Simulation summary

Rb2Ni2C6O15 (space group R-3c), neutral O vacancy, O-rich
functional: r²SCAN+U
E_form: 3.04 eV

hexagonal Mn3MoN4 (space group P6_3/mmc), neutral nitrogen-site vacancy, in the nitrogen-rich limit
functional: r2SCAN meta-GGA
E_form: 0.92 eV

rhombohedral BiS3Sb (space group R3m), neutral sulfur-site vacancy, in the sulfur-rich limit
functional: r²SCAN+rVV10
E_form: 1.32 eV

tetragonal CdHg2MgTe4 (space group I-42m), neutral cadmium-site vacancy, in the cadmium-rich limit
functional: r²SCAN+rVV10
E_form: 2.48 eV

PbSc2S4 (space group Pnma), neutral Sc vacancy, Sc-rich
functional: r2SCAN meta-GGA
E_form: 7.55 eV

hexagonal AgCsPt3Se4 (space group P6/mmm), neutral silver-site vacancy, in the silver-rich limit
functional: r²SCAN+rVV10
E_form: -0.13 eV

rhombohedral As2Ca6Cd2S5 (space group R-3m), neutral sulfur-site vacancy, in the sulfur-rich limit
functional: r²SCAN+rVV10
E_form: 5.38 eV

trigonal Cd15In3N19Zr36 (space group P3m1), neutral nitrogen-site vacancy, in the nitrogen-rich limit
functional: r2SCAN meta-GGA
E_form: 0.53 eV

monoclinic Bi8Co7Zr8 (space group Pm), neutral zirconium-site vacancy, in the zirconium-rich limit
functional: r2SCAN meta-GGA
E_form: 0.04 eV

CuScS2 (space group C2/m), neutral S vacancy, S-rich
functional: r2SCAN meta-GGA
E_form: 3.76 eV

L12 FePt3 (space group Pm-3m), neutral iron-site vacancy, in the iron-rich limit
functional: r2SCAN meta-GGA
E_form: 1.67 eV

MgMo3Te4 (space group P-1), neutral Te vacancy, Te-rich
functional: r2SCAN meta-GGA
E_form: 2.42 eV

monoclinic S6SiW2 (space group P2), neutral tungsten-site vacancy, in the tungsten-rich limit
functional: r²SCAN+rVV10
E_form: 6.87 eV

triclinic Li3Mo2NbSe4 (space group P-1), neutral selenium-site vacancy, in the selenium-rich limit
functional: r²SCANh
E_form: 3.95 eV

triclinic Al16Li16S2Se37Zn8 (space group P1), neutral zinc-site vacancy, in the zinc-rich limit
functional: r2SCAN meta-GGA
E_form: -0.02 eV

hexagonal KMo2Se6Ta (space group P-62m), neutral selenium-site vacancy, in the selenium-rich limit
functional: r²SCAN+rVV10
E_form: 3.27 eV

Sr3Nb6Cl2F18 (space group P-3m1), neutral Nb vacancy, Nb-rich
functional: r2SCAN meta-GGA
E_form: 2.44 eV

Mn2FeO5 (space group Cmcm), neutral O vacancy, O-rich
functional: r2SCAN meta-GGA
E_form: 2.57 eV

hexagonal Se8Ta6Tl (space group P-6), neutral thallium-site vacancy, in the thallium-rich limit
functional: r2SCAN meta-GGA
E_form: -0.12 eV

triclinic LiMo6Na3Se8 (space group P-1), neutral selenium-site vacancy, in the selenium-rich limit
functional: r2SCAN meta-GGA
E_form: 3.47 eV

orthorhombic O8P2V3 (space group Pmna), neutral vanadium-site vacancy, in the vanadium-rich limit
functional: r²SCAN+U
E_form: 2.07 eV

MgZn7O8 (space group P3m1), neutral O vacancy, O-rich
functional: HSE06 hybrid DFT
E_form: 4.08 eV

RbBa7Sc4Nb4O24 (space group P-43m), neutral O vacancy, O-rich
functional: r2SCAN meta-GGA
E_form: 0.23 eV

tetragonal MnPd12Zr3 (space group P4/mmm), neutral zirconium-site vacancy, in the zirconium-rich limit
functional: r2SCAN meta-GGA
E_form: 4.25 eV